First-principles data

| Formula | Symmetry | Case | Theory | Remark | Result | experiment |
|---|---|---|---|---|---|---|
| V2Fe3Ge2(10-11) | R3m | outermost layer Ge, subsurface Fe, V, Fe, Ge and Fe, from the bulk band edges | r2SCAN | - | electron affinity 4.2 eV | - |
| BaZrN2(100) | P4/nmm | outermost layer BaZrN2, subsurface BaZrN2, from the bulk band edges | r2SCAN | - | electron affinity 1.4 eV | - |
| Ba3As4(100) | Fdd2 | outermost layer As, subsurface As and 3 Ba, from the bulk band edges | r2SCAN+rVV10 | - | electron affinity 2.6 eV | - |
| γ-MnP4 | - | S-for-P substitution (S_P), position 4a, x/a = 0.2, y/b = 0.25, z/c = 0.44 | r2SCAN with HSE06 band edges | further charges may be stable | zero phonon line (hole capture at charge 0) 1.08 eV; relaxation energy (hole capture at charge 0) 0.34 eV; mean phonon energy (hole capture at charge 0) 38 meV; lower bound on the Huang Rhys factor (hole capture at charge 0) 9.0; classical barrier to nonradiative capture (hole capture at charge 0) 0.39 eV; emission peak if radiative (hole capture at charge 0) 0.74 eV | - |
| ordered GeSe0.25S0.75 | P-1 | Se vacancy (V_Se), under the most favorable growth conditions for the defect | r2SCAN+rVV10 with HSE06 band edges | further charges may be stable | formation energy with Fermi level at valence band top (charge +2) 0.89 eV; formation energy with Fermi level at valence band top (charge +1) 1.40 eV; formation energy with Fermi level at valence band top (charge 0) 1.75 eV; formation energy with Fermi level at valence band top (charge -1) 2.80 eV; formation energy with Fermi level at valence band top (charge -2) 3.88 eV | - |
| rutile SnO2(101) | P42/mnm | outermost layer O, subsurface Sn, from the bulk band edges | HSE06 | - | ionization potential 8.6 eV | SnO2 (P42/mnm): ionisation energy = 7.9 eV (valence band maximum relative to vacuum) |
| CdGeN2 | I-42d | Ge interstitial (Ge_i) | r2SCAN with HSE06 band edges | further charges may be stable | zero phonon line (electron capture at charge +3) 1.02 eV; relaxation energy (electron capture at charge +3) 0.63 eV; mean phonon energy (electron capture at charge +3) 35 meV; classical barrier to nonradiative capture (electron capture at charge +3) 0.06 eV | - |
| YAlGeO5 | Pbam | (010) surface, ending in 2 O over Y, from the bulk band edges | r2SCAN | - | ionization potential 8.3 eV | - |